Relaxed structures from a DFT study of an ordered monolayer of the phosphonic acid C11H25O3P (R-PO(OH)2 → RPO3H* + H*, R = undecyl, H* on a surface anion) on bare α-Al2O3(0001)

They can include metastable forms, forms that only their symmetry keeps from distorting, and reference structures, such as a clean host or a free molecule. Many lattices were held, and may come from another functional. Learned potentials proposed many of the starting structures, and made any amorphous part.

A slab (24 Al, 22 C, 50 H, 42 O and 2 P atoms), relaxed in rev-vdW-DF2 with the first 15 atoms held:
140
Lattice="1.7966 12.4468 0 -4.4914 1.5559 0 0 0 42" pbc="T T F"
Al -4.49 1.556 1
Al -0.897 4.668 1
Al -1.796 9.335 1
O -1.574 0.59 1.137
O -3.192 2.625 1.137
O -0.621 3.009 1.137
O -2.472 5.258 1.137
O 0.401 5.737 1.137
O -1.519 7.677 1.137
O 1.121 8.369 1.137
O -0.498 10.404 1.137
O -2.417 12.344 1.137
Al -3.592 4.149 2.002
Al 0.001 7.261 2.002
Al -0.897 11.929 2.002
Al -1.797 2.075 2.3
Al -2.695 6.742 2.296
Al 0.901 9.855 2.306
O -0.223 1.619 3.3
O -2.196 3.664 3.278
O -3.884 5.596 3.282
O -1.116 6.299 3.288
O -3.087 8.347 3.299
O -0.271 8.725 3.311
O -2.006 10.957 3.314
O 0.499 11.441 3.312
O -1.182 13.373 3.306
Al -0.907 4.667 4.149
Al -1.79 9.341 4.197
Al -2.694 13.998 4.191
Al -3.614 4.14 4.634
Al 0.02 7.263 4.632
Al -0.899 11.941 4.661
O 0.234 5.61 5.449
O -1.365 0.475 5.513
O -3.357 2.517 5.477
O -0.642 3.235 5.512
O -2.307 5.14 5.453
O -1.501 7.92 5.474
O -3.159 9.833 5.534
O -2.435 12.54 5.532
O -0.694 10.315 5.582
Al -2.674 6.756 6.378
Al 0.883 9.844 6.417
Al -1.785 2.05 6.487
Al -0.95 4.671 6.709
Al -4.451 1.665 6.786
Al -1.734 9.275 6.847
O -1.31 6.219 7.485
O -2.951 1.127 7.588
O -0.37 1.632 7.678
O -2.131 3.585 7.724
O -3.865 5.769 7.663
O -2.939 8.22 7.661
O 0.622 11.367 7.732
O -0.181 8.833 7.755
O -2.058 10.889 7.868
Al -0.048 7.111 8.252
H -3.599 6.357 8.412
H -1.589 3.297 8.522
H 1.168 11.081 8.536
H -2.699 10.662 8.579
Al -0.838 12.254 8.652
Al -3.752 4.101 8.826
O -0.575 3.556 9.822
O -0.153 6.176 9.831
O -2.309 12.568 9.773
O -2.515 5.119 9.875
O -3.724 2.675 10.099
O 0.22 12.473 10.113
P -1.048 4.962 10.293
P 1.723 12.349 10.476
H -1.974 6.935 11.91
C -0.95 5.007 12.081
H -2.533 12.467 12.305
C -2.688 13.558 12.257
H -1.567 4.162 12.425
H 0.093 4.784 12.363
H 0.463 7.401 12.444
H -2.516 2.019 12.498
C -1.422 6.353 12.672
H 0.794 12.193 12.659
H -4.051 3.911 12.884
H -1.159 9.175 13.036
C -3.428 1.845 13.098
C -0.283 7.202 13.237
H -2.146 6.16 13.482
C -3.936 3.162 13.692
C -0.775 8.518 13.842
H -3.133 1.178 13.93
H 0.245 6.618 14.017
H 1.169 9.472 14.014
H -0.458 1.445 14.109
H -2.021 3.903 14.398
H -1.642 8.311 14.501
H -0.548 11.25 14.472
H -3.878 5.698 14.691
C 0.288 9.259 14.652
C -3.031 3.705 14.8
C -0.227 10.556 15.276
C -3.563 4.976 15.469
H 0.655 8.593 15.458
H -2.891 2.921 15.569
H -2.791 13.054 15.604
H -1.613 5.847 15.794
H -1.141 10.335 15.863
H 0.013 3.184 16.044
H -1.793 0.819 16.06
H -3.367 7.632 16.214
C 0.789 11.253 16.182
C -2.531 5.644 16.38
C 0.239 12.518 16.843
C -3.015 6.949 17.014
H 1.113 10.542 16.967
H -2.225 4.937 17.176
H -1.052 7.838 17.188
H -0.724 12.281 17.333
H -4.135 2.486 17.385
H -1.432 2.69 17.726
H 0.593 5.195 17.651
H -2.751 9.648 17.654
C -1.933 7.652 17.834
C -0.612 0.696 17.868
C -1.171 1.962 18.518
C -2.39 8.972 18.455
H -1.581 6.972 18.636
H -0.427 9.864 18.592
H 1.412 12.399 18.657
H -2.121 1.72 19.03
H -3.743 4.433 19.013
H -3.263 8.789 19.111
H -2.114 11.696 19.097
C -1.293 9.68 19.253
C -0.202 2.61 19.506
H -0.622 3.528 19.945
C -1.757 10.998 19.873
H -0.929 9.003 20.048
H 0.038 1.922 20.334
H -0.944 11.498 20.423
H -2.591 10.835 20.576
